{"compound": "Pt3NiLa2Sb4", "space_group": "P-4m2, #115", "method": "r2SCAN meta-GGA", "plasma frequency ωp [eV]": 3.56, "√⟨v_F²⟩ [×10⁵ m/s]": 5.74, "figure of merit ρ0λ [×10⁻¹⁶ Ω m²]": 24.0, "plasma frequency along the direction where it is lowest [eV]": 2.52, "maximum plasma frequency [eV]": 3.98, "ρλ product along the best axis [×10⁻¹⁶ Ω m²]": 19.2}
{"compound": "PbInBa2P", "space_group": "P21/m, #11", "method": "r2SCAN+rVV10", "plasma frequency ωp [eV]": 0.33, "√⟨v_F²⟩ [×10⁵ m/s]": 2.63, "plasma frequency along the direction where it is lowest [eV]": 0.16, "maximum plasma frequency [eV]": 0.50, "ρλ product along the best axis [×10⁻¹⁶ Ω m²]": 722}
{"compound": "Zr4ScN", "space_group": "C2/c, #15", "method": "r2SCAN meta-GGA", "plasma frequency ωp [eV]": 2.00, "√⟨v_F²⟩ [×10⁵ m/s]": 1.74, "figure of merit ρ0λ [×10⁻¹⁶ Ω m²]": 23.7, "plasma frequency along the direction where it is lowest [eV]": 1.67, "maximum plasma frequency [eV]": 2.33, "ρλ product along the best axis [×10⁻¹⁶ Ω m²]": 18.5}
{"compound": "Al3Co4Ge", "space_group": "Pmmm, #47", "method": "r2SCAN meta-GGA", "plasma frequency ωp [eV]": 4.24, "√⟨v_F²⟩ [×10⁵ m/s]": 5.79, "figure of merit ρ0λ [×10⁻¹⁶ Ω m²]": 16.7, "plasma frequency along the direction where it is lowest [eV]": 3.82, "maximum plasma frequency [eV]": 4.85, "ρλ product along the best axis [×10⁻¹⁶ Ω m²]": 12.5}
{"compound": "Sn2Co2Ba", "space_group": "C2/c, #15", "method": "r2SCAN meta-GGA", "plasma frequency ωp [eV]": 2.22, "√⟨v_F²⟩ [×10⁵ m/s]": 3.18, "figure of merit ρ0λ [×10⁻¹⁶ Ω m²]": 34.0, "plasma frequency along the direction where it is lowest [eV]": 1.37, "maximum plasma frequency [eV]": 2.76, "ρλ product along the best axis [×10⁻¹⁶ Ω m²]": 22.5}
{"compound": "Ga3Nb4Ti2C3", "space_group": "C2/c, #15", "method": "r2SCAN meta-GGA", "plasma frequency ωp [eV]": 3.47, "√⟨v_F²⟩ [×10⁵ m/s]": 4.37, "figure of merit ρ0λ [×10⁻¹⁶ Ω m²]": 20.0, "plasma frequency along the direction where it is lowest [eV]": 2.68, "maximum plasma frequency [eV]": 3.82, "ρλ product along the best axis [×10⁻¹⁶ Ω m²]": 17.4}
{"compound": "Ag2CuMg8", "space_group": "C2/m, #12", "method": "r2SCAN meta-GGA", "plasma frequency ωp [eV]": 6.26, "√⟨v_F²⟩ [×10⁵ m/s]": 10.0, "figure of merit ρ0λ [×10⁻¹⁶ Ω m²]": 13.2, "plasma frequency along the direction where it is lowest [eV]": 5.41, "maximum plasma frequency [eV]": 6.79, "ρλ product along the best axis [×10⁻¹⁶ Ω m²]": 11.5}
{"compound": "AuSrGe", "space_group": "P-6m2, #187", "method": "r2SCAN meta-GGA", "plasma frequency ωp [eV]": 4.61, "√⟨v_F²⟩ [×10⁵ m/s]": 6.54, "figure of merit ρ0λ [×10⁻¹⁶ Ω m²]": 16.7, "plasma frequency along the direction where it is lowest [eV]": 3.71, "maximum plasma frequency [eV]": 4.99, "ρλ product along the best axis [×10⁻¹⁶ Ω m²]": 16.0}
{"compound": "AuCuPd2Ti", "space_group": "P21/m, #11", "method": "r2SCAN meta-GGA", "plasma frequency ωp [eV]": 3.68, "√⟨v_F²⟩ [×10⁵ m/s]": 3.60, "figure of merit ρ0λ [×10⁻¹⁶ Ω m²]": 14.1, "plasma frequency along the direction where it is lowest [eV]": 3.13, "maximum plasma frequency [eV]": 4.21, "ρλ product along the best axis [×10⁻¹⁶ Ω m²]": 9.89}
{"compound": "Al3Ga2Ag2", "space_group": "P-1, #2", "method": "r2SCAN meta-GGA", "plasma frequency ωp [eV]": 8.60, "√⟨v_F²⟩ [×10⁵ m/s]": 12.3, "figure of merit ρ0λ [×10⁻¹⁶ Ω m²]": 8.52, "plasma frequency along the direction where it is lowest [eV]": 7.15, "maximum plasma frequency [eV]": 9.32, "ρλ product along the best axis [×10⁻¹⁶ Ω m²]": 7.49}
{"compound": "SnAgSi2Te6", "space_group": "C2/c, #15", "method": "r2SCAN+rVV10", "plasma frequency ωp [eV]": 1.62, "√⟨v_F²⟩ [×10⁵ m/s]": 2.62, "figure of merit ρ0λ [×10⁻¹⁶ Ω m²]": 53.6, "plasma frequency along the direction where it is lowest [eV]": 1.08, "maximum plasma frequency [eV]": 2.22, "ρλ product along the best axis [×10⁻¹⁶ Ω m²]": 31.0}
{"compound": "Sn2Ag2Mg2Sr", "space_group": "R-3m, #166", "method": "r2SCAN meta-GGA", "plasma frequency ωp [eV]": 3.89, "√⟨v_F²⟩ [×10⁵ m/s]": 7.73, "figure of merit ρ0λ [×10⁻¹⁶ Ω m²]": 25.9, "plasma frequency along the direction where it is lowest [eV]": 3.15, "maximum plasma frequency [eV]": 4.21, "ρλ product along the best axis [×10⁻¹⁶ Ω m²]": 22.4}
{"compound": "PbPd2La2", "space_group": "P4/mbm, #127", "method": "r2SCAN meta-GGA", "plasma frequency ωp [eV]": 3.60, "√⟨v_F²⟩ [×10⁵ m/s]": 4.96, "figure of merit ρ0λ [×10⁻¹⁶ Ω m²]": 20.2, "plasma frequency along the direction where it is lowest [eV]": 3.26, "maximum plasma frequency [eV]": 4.19, "ρλ product along the best axis [×10⁻¹⁶ Ω m²]": 17.8}
{"compound": "MnPd2", "space_group": "Pnma", "method": "r2SCAN meta-GGA", "plasma frequency ωp [eV]": 3.76, "√⟨v_F²⟩ [×10⁵ m/s]": 6.45, "figure of merit ρ0λ [×10⁻¹⁶ Ω m²]": 23.6, "plasma frequency along the direction where it is lowest [eV]": 3.17, "maximum plasma frequency [eV]": 4.49, "ρλ product along the best axis [×10⁻¹⁶ Ω m²]": 16.5}
{"compound": "TiVCo2", "space_group": "P4/mmm", "method": "r2SCAN meta-GGA", "plasma frequency ωp [eV]": 3.62, "√⟨v_F²⟩ [×10⁵ m/s]": 3.40, "figure of merit ρ0λ [×10⁻¹⁶ Ω m²]": 13.9, "plasma frequency along the direction where it is lowest [eV]": 3.55, "maximum plasma frequency [eV]": 3.77, "ρλ product along the best axis [×10⁻¹⁶ Ω m²]": 12.5}
{"compound": "Ba2In2Ge", "space_group": "C2/m", "method": "r2SCAN meta-GGA", "plasma frequency ωp [eV]": 2.33, "√⟨v_F²⟩ [×10⁵ m/s]": 4.20, "figure of merit ρ0λ [×10⁻¹⁶ Ω m²]": 40.3, "plasma frequency along the direction where it is lowest [eV]": 1.42, "maximum plasma frequency [eV]": 3.34, "ρλ product along the best axis [×10⁻¹⁶ Ω m²]": 20.9}
{"compound": "Al3Zn2La", "space_group": "P6/mmm, #191", "method": "r2SCAN meta-GGA", "plasma frequency ωp [eV]": 5.94, "√⟨v_F²⟩ [×10⁵ m/s]": 7.12, "figure of merit ρ0λ [×10⁻¹⁶ Ω m²]": 10.7, "plasma frequency along the direction where it is lowest [eV]": 5.78, "maximum plasma frequency [eV]": 6.02, "ρλ product along the best axis [×10⁻¹⁶ Ω m²]": 10.6}
{"compound": "Mn4Ti3Hf", "space_group": "P4/mmm, #123", "method": "r2SCAN meta-GGA", "plasma frequency ωp [eV]": 5.43, "√⟨v_F²⟩ [×10⁵ m/s]": 3.74, "figure of merit ρ0λ [×10⁻¹⁶ Ω m²]": 7.23, "plasma frequency along the direction where it is lowest [eV]": 5.37, "maximum plasma frequency [eV]": 5.47, "ρλ product along the best axis [×10⁻¹⁶ Ω m²]": 6.98}
{"compound": "SnRh3Ti2", "space_group": "P-3m1, #164", "method": "r2SCAN meta-GGA", "plasma frequency ωp [eV]": 2.36, "√⟨v_F²⟩ [×10⁵ m/s]": 2.19, "figure of merit ρ0λ [×10⁻¹⁶ Ω m²]": 20.8, "plasma frequency along the direction where it is lowest [eV]": 2.21, "maximum plasma frequency [eV]": 2.63, "ρλ product along the best axis [×10⁻¹⁶ Ω m²]": 16.3}
{"compound": "ScYLa2O", "space_group": "P4/mmm, #123", "method": "r2SCAN+rVV10", "plasma frequency ωp [eV]": 3.84, "√⟨v_F²⟩ [×10⁵ m/s]": 4.50, "figure of merit ρ0λ [×10⁻¹⁶ Ω m²]": 15.8, "plasma frequency along the direction where it is lowest [eV]": 3.64, "maximum plasma frequency [eV]": 4.20, "ρλ product along the best axis [×10⁻¹⁶ Ω m²]": 14.8}
{"compound": "Zr4CoPd", "space_group": "P4/mcc", "method": "r2SCAN meta-GGA", "plasma frequency ωp [eV]": 2.43, "√⟨v_F²⟩ [×10⁵ m/s]": 1.93, "figure of merit ρ0λ [×10⁻¹⁶ Ω m²]": 18.9, "plasma frequency along the direction where it is lowest [eV]": 2.42, "maximum plasma frequency [eV]": 2.44, "ρλ product along the best axis [×10⁻¹⁶ Ω m²]": 18.5}
{"compound": "HfV5Mo6", "space_group": "Immm", "method": "r2SCAN meta-GGA", "plasma frequency ωp [eV]": 6.44, "√⟨v_F²⟩ [×10⁵ m/s]": 5.35, "figure of merit ρ0λ [×10⁻¹⁶ Ω m²]": 6.99, "plasma frequency along the direction where it is lowest [eV]": 5.46, "maximum plasma frequency [eV]": 7.39, "ρλ product along the best axis [×10⁻¹⁶ Ω m²]": 5.55}
{"compound": "SnCo2FeN", "space_group": "P4/mmm, #123", "method": "r2SCAN meta-GGA", "plasma frequency ωp [eV]": 2.58, "√⟨v_F²⟩ [×10⁵ m/s]": 3.30, "figure of merit ρ0λ [×10⁻¹⁶ Ω m²]": 25.5, "plasma frequency along the direction where it is lowest [eV]": 2.30, "maximum plasma frequency [eV]": 3.07, "ρλ product along the best axis [×10⁻¹⁶ Ω m²]": 18.3}
{"compound": "GaCuMg", "space_group": "Pnma, #62", "method": "r2SCAN meta-GGA", "plasma frequency ωp [eV]": 5.78, "√⟨v_F²⟩ [×10⁵ m/s]": 8.49, "figure of merit ρ0λ [×10⁻¹⁶ Ω m²]": 13.2, "plasma frequency along the direction where it is lowest [eV]": 5.15, "maximum plasma frequency [eV]": 6.32, "ρλ product along the best axis [×10⁻¹⁶ Ω m²]": 10.9}
{"compound": "AgHfSc2", "space_group": "P4/mmm, #123", "method": "r2SCAN meta-GGA", "plasma frequency ωp [eV]": 3.78, "√⟨v_F²⟩ [×10⁵ m/s]": 3.50, "figure of merit ρ0λ [×10⁻¹⁶ Ω m²]": 12.9, "plasma frequency along the direction where it is lowest [eV]": 2.90, "maximum plasma frequency [eV]": 4.15, "ρλ product along the best axis [×10⁻¹⁶ Ω m²]": 10.9}
{"compound": "Zn4SrBa3", "space_group": "P4/mmm, #123", "method": "r2SCAN meta-GGA", "plasma frequency ωp [eV]": 4.32, "√⟨v_F²⟩ [×10⁵ m/s]": 5.79, "figure of merit ρ0λ [×10⁻¹⁶ Ω m²]": 15.9, "plasma frequency along the direction where it is lowest [eV]": 3.89, "maximum plasma frequency [eV]": 4.52, "ρλ product along the best axis [×10⁻¹⁶ Ω m²]": 14.3}
{"compound": "double perovskite OsNiBa2O6", "method": "r2SCAN+U", "plasma frequency ωp [eV]": 1.42, "√⟨v_F²⟩ [×10⁵ m/s]": 1.23, "figure of merit ρ0λ [×10⁻¹⁶ Ω m²]": 33.7, "spin polarisation of the current [%]": 100}
{"compound": "Mg7Ca6", "space_group": "R-3m, #166", "method": "r2SCAN meta-GGA", "plasma frequency ωp [eV]": 4.24, "√⟨v_F²⟩ [×10⁵ m/s]": 5.25, "figure of merit ρ0λ [×10⁻¹⁶ Ω m²]": 15.2, "plasma frequency along the direction where it is lowest [eV]": 4.18, "maximum plasma frequency [eV]": 4.27, "ρλ product along the best axis [×10⁻¹⁶ Ω m²]": 15.2}
{"compound": "V5C2", "space_group": "C2/c, #15", "method": "r2SCAN meta-GGA", "plasma frequency ωp [eV]": 2.11, "√⟨v_F²⟩ [×10⁵ m/s]": 2.24, "figure of merit ρ0λ [×10⁻¹⁶ Ω m²]": 26.1, "plasma frequency along the direction where it is lowest [eV]": 1.64, "maximum plasma frequency [eV]": 2.66, "ρλ product along the best axis [×10⁻¹⁶ Ω m²]": 17.7}
{"compound": "Y2La3CaTe6", "space_group": "C2/m, #12", "method": "r2SCAN+rVV10", "plasma frequency ωp [eV]": 3.83, "√⟨v_F²⟩ [×10⁵ m/s]": 5.50, "figure of merit ρ0λ [×10⁻¹⁶ Ω m²]": 19.7, "plasma frequency along the direction where it is lowest [eV]": 3.44, "maximum plasma frequency [eV]": 4.25, "ρλ product along the best axis [×10⁻¹⁶ Ω m²]": 16.6}
{"compound": "YLa2CaTe4", "space_group": "P2/m, #10", "method": "r2SCAN+rVV10", "plasma frequency ωp [eV]": 3.92, "√⟨v_F²⟩ [×10⁵ m/s]": 5.95, "figure of merit ρ0λ [×10⁻¹⁶ Ω m²]": 20.2, "plasma frequency along the direction where it is lowest [eV]": 3.72, "maximum plasma frequency [eV]": 4.11, "ρλ product along the best axis [×10⁻¹⁶ Ω m²]": 18.8}
{"compound": "Sc4Ge2O", "space_group": "I4/mmm, #139", "method": "r2SCAN meta-GGA", "plasma frequency ωp [eV]": 2.58, "√⟨v_F²⟩ [×10⁵ m/s]": 3.41, "figure of merit ρ0λ [×10⁻¹⁶ Ω m²]": 26.2, "plasma frequency along the direction where it is lowest [eV]": 2.28, "maximum plasma frequency [eV]": 2.72, "ρλ product along the best axis [×10⁻¹⁶ Ω m²]": 24.6}